DFT results

[transition-state theory on rev-vdW-DF2//r2SCAN+rVV10] OH-terminated amorphous SiO2 (4.1 OH nm⁻²), reaction O-H* + O-Ge(OH)3* → (O)2Ge(OH)2* + H2O (condensation; following O-H* + GeCl4 → O-GeCl3* + HCl and then O-GeCl3* + H2O → O-GeCl2(OH)* + HCl and then O-GeCl2(OH)* + H2O → O-GeCl(OH)2* + HCl and then O-GeCl(OH)2* + H2O → O-Ge(OH)3* + HCl; the grafted Ge is bonded to one O of the surface), cell area 1.45 nm² (remark: not checked against measurements; one patch of a glass that a learned potential made): lg(k/s⁻¹) for passage through the transition state at 100 °C = 4.4, lg(k/s⁻¹) for passage through the transition state at 200 °C = 5.9, lg(k/s⁻¹) for passage through the transition state at 300 °C = 6.9, lg(k/s⁻¹) for passage through the transition state at 400 °C = 7.6